{"compound": "AlV2O2(BO3)", "space_group": "No. 55", "method": "r2SCAN+U", "crystal density [g/cc]": 4.33, "energy relative to competing phases [meV/atom]": 11}
{"compound": "Bi2S3", "space_group": "P-3c1", "method": "rev-vdW-DF2", "crystal density [g/cc]": 6.22, "energy relative to competing phases [meV/atom]": 32, "expt.": "Bi2S3 (bismuthinite, Pnma): density 6.8 g/cm³ (specific gravity of mineral)"}
{"compound": "Ba7CuNb16O48", "space_group": "Pm", "method": "r2SCANh", "crystal density [g/cc]": 5.53, "energy relative to competing phases [meV/atom]": 19}
{"compound": "Y2Hf7N10", "space_group": "C2/m", "method": "r2SCAN meta-GGA", "crystal density [g/cc]": 10.16, "energy relative to competing phases [meV/atom]": 113, "cohesive energy per atom [eV per atom]": 7.14, "Fermi-level density of states [per eV per atom]": 0.26}
{"compound": "HfNi4Cu", "space_group": "No. 216", "method": "r2SCAN meta-GGA", "crystal density [g/cc]": 10.82, "energy relative to competing phases [meV/atom]": -12, "cohesive energy per atom [eV per atom]": 5.16, "Fermi-level density of states [per eV per atom]": 0.59}
{"compound": "CrNi14Si", "space_group": "No. 47", "method": "r2SCAN meta-GGA", "crystal density [g/cc]": 8.75, "energy relative to competing phases [meV/atom]": 48, "cohesive energy per atom [eV per atom]": 4.64, "Fermi-level density of states [per eV per atom]": 1.07}
{"compound": "LiGdCu8Mg2Si4Te4Se12", "space_group": "No. 6", "method": "r2SCAN meta-GGA", "crystal density [g/cc]": 5.12, "energy relative to competing phases [meV/atom]": 63, "cohesive energy per atom [eV per atom]": 3.66}
{"compound": "Dy2NiSi6", "space_group": "Cmce", "method": "r2SCAN meta-GGA", "crystal density [g/cc]": 5.91, "energy relative to competing phases [meV/atom]": 15, "Fermi-level density of states [per eV per atom]": 0.20}
{"compound": "LiWIn26P26", "space_group": "No. 216", "method": "r2SCAN+rVV10", "crystal density [g/cc]": 4.78, "energy relative to competing phases [meV/atom]": 166, "cohesive energy per atom [eV per atom]": 3.36}
{"compound": "Ti8ON3", "space_group": "No. 12", "method": "r2SCAN meta-GGA", "crystal density [g/cc]": 4.97, "energy relative to competing phases [meV/atom]": 20, "cohesive energy per atom [eV per atom]": 6.12, "Fermi-level density of states [per eV per atom]": 0.86}
{"compound": "Ba3GeO", "space_group": "Im-3", "method": "r2SCAN+rVV10", "crystal density [g/cc]": 5.44, "energy relative to competing phases [meV/atom]": 18, "cohesive energy per atom [eV per atom]": 4.26}
{"compound": "omeiite (OsAs2)", "space_group": "No. 58", "method": "r2SCAN+rVV10", "crystal density [g/cc]": 11.13, "energy relative to competing phases [meV/atom]": -188, "cohesive energy per atom [eV per atom]": 5.20, "expt.": "density 11.191 g/cm³ (loellingite)"}
{"compound": "Na3SrTa4O12", "space_group": "No. 204", "method": "r2SCAN meta-GGA", "crystal density [g/cc]": 7.37, "energy relative to competing phases [meV/atom]": -9, "cohesive energy per atom [eV per atom]": 6.53, "Fermi-level density of states [per eV per atom]": 0.15}
{"compound": "AsN", "space_group": "No. 186", "method": "r2SCAN+rVV10", "crystal density [g/cc]": 4.37, "energy relative to competing phases [meV/atom]": 603, "cohesive energy per atom [eV per atom]": 3.34}
{"compound": "NiV2O6", "space_group": "P-1", "method": "r2SCAN meta-GGA", "crystal density [g/cc]": 4.42, "energy relative to competing phases [meV/atom]": -4, "cohesive energy per atom [eV per atom]": 5.69}
{"compound": "WB2O6", "space_group": "No. 31", "method": "r2SCAN meta-GGA", "crystal density [g/cc]": 4.57, "energy relative to competing phases [meV/atom]": 51, "cohesive energy per atom [eV per atom]": 6.55}
{"compound": "AgMgZnAlTe4", "space_group": "No. 82", "method": "r2SCAN+rVV10", "crystal density [g/cc]": 5.01, "energy relative to competing phases [meV/atom]": 7, "cohesive energy per atom [eV per atom]": 3.14}
{"compound": "trigonal Te", "method": "r2SCAN+rVV10", "crystal density [g/cc]": 6.19, "energy relative to competing phases [meV/atom]": -2, "cohesive energy per atom [eV per atom]": 2.51, "expt.": "density 6.24 g/cm³ (hexagonal-rhombohedral, 293 K), cohesive energy 199 kJ/mol, or 2.06 eV per atom (standard atomisation enthalpy)"}
{"compound": "bcc Cr", "method": "r2SCAN meta-GGA", "crystal density [g/cc]": 6.65, "cohesive energy per atom [eV per atom]": 3.49, "Fermi-level density of states [per eV per atom]": 0.103, "expt.": "density 7.19 g/cm³ (bcc, 293 K), cohesive energy 4.11 eV per atom (sublimation energy)"}
{"compound": "Mg5In6O8(PO4)4", "space_group": "No. 12", "method": "r2SCAN+rVV10", "crystal density [g/cc]": 4.95, "cohesive energy per atom [eV per atom]": 5.22}
{"compound": "ThSb3N", "space_group": "No. 11", "method": "r2SCAN+rVV10", "crystal density [g/cc]": 7.58, "energy relative to competing phases [meV/atom]": 63, "cohesive energy per atom [eV per atom]": 4.74, "Fermi-level density of states [per eV per atom]": 0.19}
{"compound": "CsRb(SH)(SeH)", "space_group": "P2/c", "method": "r2SCAN+rVV10", "crystal density [g/cc]": 3.69, "energy relative to competing phases [meV/atom]": 7, "cohesive energy per atom [eV per atom]": 2.91}
{"compound": "ScHf2N3", "space_group": "P63/mmc", "method": "r2SCAN meta-GGA", "crystal density [g/cc]": 10.53, "cohesive energy per atom [eV per atom]": 7.11, "Fermi-level density of states [per eV per atom]": 0.231}
{"compound": "Au3Cd3In4", "space_group": "No. 229", "system": "no spin", "method": "r2SCAN meta-GGA", "crystal density [g/cc]": 10.18, "cohesive energy per atom [eV per atom]": 2.52, "Fermi-level density of states [per eV per atom]": 0.237}